Crystal  Symmetry  Functional  Result
YMgPd2  Fm-3m  r²SCAN  electrons per atom (filled shells, Y 4d) 2.1; band centre from the Fermi level (filled shells, Y 4d) -2.67 eV; electrons per atom (filled shells, Pd 4d) 9.4; band centre from the Fermi level (filled shells, Pd 4d) -3.26 eV
KNa4SbO5  C2/m, #12  r²SCAN  electrons per atom (filled shells, K 3p) 5.9; band centre from the valence band top (filled shells, K 3p) -12.63 eV; electrons per atom (filled shells, Sb 5s) 0.8; band centre from the valence band top (filled shells, Sb 5s) -7.16 eV; electrons per atom (filled shells, Sb 5p) 1.2; band centre from the valence band top (filled shells, Sb 5p) -3.64 eV
Li3Cu4F12  Im-3  r²SCAN  electrons per atom (filled shells, Cu 3d) 9.0; band centre from the Fermi level (filled shells, Cu 3d) -3.01 eV; electrons per atom (filled shells, F 2p) 5.7; band centre from the Fermi level (filled shells, F 2p) -4.44 eV
CaMg2Au2Ga2  R-3m  r²SCAN  electrons per atom (filled shells, Au 5d) 9.7; band centre from the Fermi level (filled shells, Au 5d) -5.33 eV; electrons per atom (filled shells, Ga 4s) 1.6; band centre from the Fermi level (filled shells, Ga 4s) -6.43 eV; electrons per atom (filled shells, Ga 4p) 3.0; band centre from the Fermi level (filled shells, Ga 4p) -2.61 eV
La3Rh9B2As  P-3m1, #164  r²SCAN  electrons per atom (filled shells, La 5d) 2.0; band centre from the Fermi level (filled shells, La 5d) -2.61 eV; electrons per atom (filled shells, La 4f) 0.2; band centre from the Fermi level (filled shells, La 4f) -1.91 eV; electrons per atom (filled shells, Rh 4d) 8.3; band centre from the Fermi level (filled shells, Rh 4d) -2.28 eV
Zr2GeAs  R-3m, #166  r²SCAN  electrons per atom (filled shells, As 4s) 1.5; band centre from the Fermi level (filled shells, As 4s) -11.88 eV; electrons per atom (filled shells, As 4p) 3.8; band centre from the Fermi level (filled shells, As 4p) -3.91 eV
NaInS2  R-3m, #166  r²SCAN  electrons per atom (filled shells, In 5s) 0.9; band centre from the valence band top (filled shells, In 5s) -5.43 eV; electrons per atom (filled shells, In 5p) 1.5; electrons per atom (filled shells, S 3p) 4.9; band centre from the valence band top (filled shells, S 3p) -1.64 eV
BaAu5Ga2  Immm, #71  r²SCAN  electrons per atom (filled shells, Ba 5p) 6.0; band centre from the Fermi level (filled shells, Ba 5p) -13.56 eV; electrons per atom (filled shells, Au 5d) 9.7; band centre from the Fermi level (filled shells, Au 5d) -4.48 eV; electrons per atom (filled shells, Ga 4s) 1.4; band centre from the Fermi level (filled shells, Ga 4s) -6.60 eV
YCoIn5  P4/mmm, #123  r²SCAN  electrons per atom (filled shells, In 5p) 2.0; band centre from the Fermi level (filled shells, In 5p) -3.41 eV
Ag7Au3In2  Cmmm  r²SCAN  electrons per atom (filled shells, Ag 4d) 9.8; band centre from the Fermi level (filled shells, Ag 4d) -4.86 eV; electrons per atom (filled shells, Au 5d) 9.7; band centre from the Fermi level (filled shells, Au 5d) -4.49 eV; electrons per atom (filled shells, In 5s) 1.5; band centre from the Fermi level (filled shells, In 5s) -5.60 eV
CaFe(NO)(CN)5·4H2O  P-1, #2  r2SCAN+rVV10  electrons per atom (filled shells, N 2p) 3.5; band centre from the valence band top (filled shells, N 2p) -2.66 eV; electrons per atom (filled shells, H 1s) 0.3; band centre from the valence band top (filled shells, H 1s) -6.68 eV
Y2Mn2Cu15  R-3m  r²SCAN  electrons per atom (filled shells, Y 4d) 2.2; band centre from the Fermi level (filled shells, Y 4d) -2.72 eV; electrons per atom (filled shells, Mn 3d) 5.6; band centre from the Fermi level (filled shells, Mn 3d) -3.45 eV; electrons per atom (filled shells, Cu 3d) 9.8; band centre from the Fermi level (filled shells, Cu 3d) -3.23 eV
Rb3NpF6  P21/c, #14  r2SCAN+U  electrons per atom (filled shells, F 2p) 5.6; band centre from the valence band top (filled shells, F 2p) -5.62 eV
Fe5SiC  Cmc21, #36  r²SCAN  electrons per atom (filled shells, Fe 3d) 6.7; band centre from the Fermi level (filled shells, Fe 3d) -2.98 eV; electrons per atom (filled shells, Si 3p) 3.3; band centre from the Fermi level (filled shells, Si 3p) -4.85 eV; electrons per atom (filled shells, C 2p) 3.5; band centre from the Fermi level (filled shells, C 2p) -5.61 eV
AgPd2(PO4)2  Fddd, #70  r²SCAN  electrons per atom (filled shells, O 2p) 5.0; band centre from the Fermi level (filled shells, O 2p) -4.29 eV
Y5Te2  C2/c  r2SCAN+rVV10  electrons per atom (filled shells, Y 4d) 2.1; band centre from the Fermi level (filled shells, Y 4d) -1.43 eV; electrons per atom (filled shells, Te 5s) 1.6; band centre from the Fermi level (filled shells, Te 5s) -12.65 eV; electrons per atom (filled shells, Te 5p) 4.4; band centre from the Fermi level (filled shells, Te 5p) -4.46 eV
MnFe2I6Br2  P-3, #147  r2SCAN+U+rVV10  electrons per atom (filled shells, Br 4p) 5.4; band centre from the valence band top (filled shells, Br 4p) -1.57 eV
Ta6GaSb  Pm-3  r²SCAN  electrons per atom (filled shells, Ta 5d) 4.1; band centre from the Fermi level (filled shells, Ta 5d) -1.96 eV; electrons per atom (filled shells, Ga 4s) 1.1; band centre from the Fermi level (filled shells, Ga 4s) -7.23 eV; electrons per atom (filled shells, Ga 4p) 2.6; band centre from the Fermi level (filled shells, Ga 4p) -2.84 eV
NdPtSn  P-62m  r²SCAN  electrons per atom (filled shells, Sn 5p) 2.8; band centre from the Fermi level (filled shells, Sn 5p) -3.14 eV
CuZn  Pnma  r²SCAN  electrons per atom (filled shells, Cu 3d) 9.8; band centre from the Fermi level (filled shells, Cu 3d) -3.34 eV; electrons per atom (filled shells, Zn 3d) 10; band centre from the Fermi level (filled shells, Zn 3d) -7.77 eV
Nb3Co3Ir2  Pmmm, #47  r²SCAN  electrons per atom (filled shells, Nb 4d) 4.3; band centre from the Fermi level (filled shells, Nb 4d) -3.03 eV; electrons per atom (filled shells, Co 3d) 7.8; band centre from the Fermi level (filled shells, Co 3d) -2.19 eV; electrons per atom (filled shells, Ir 5d) 7.9; band centre from the Fermi level (filled shells, Ir 5d) -3.62 eV
KMnAsCl6  P312, #149  r2SCAN+U+rVV10  electrons per atom (filled shells, K 3p) 6.0; band centre from the valence band top (filled shells, K 3p) -11.81 eV; electrons per atom (filled shells, Mn 3d) 5.2; band centre from the valence band top (filled shells, Mn 3d) -2.46 eV; electrons per atom (filled shells, As 4s) 2.0; band centre from the valence band top (filled shells, As 4s) -8.94 eV
FrSrAs  P4/nmm, #129  r2SCAN+rVV10  electrons per atom (filled shells, As 4s) 1.8; band centre from the valence band top (filled shells, As 4s) -8.72 eV; electrons per atom (filled shells, As 4p) 4.9; band centre from the valence band top (filled shells, As 4p) -0.60 eV
LiC3O3N3H3Cl  R3m, #160  r2SCAN+rVV10  electrons per atom (filled shells, C 2p) 1.8; band centre from the valence band top (filled shells, C 2p) -6.53 eV; electrons per atom (filled shells, O 2p) 4.7; band centre from the valence band top (filled shells, O 2p) -2.71 eV; electrons per atom (filled shells, N 2p) 3.9; band centre from the valence band top (filled shells, N 2p) -5.65 eV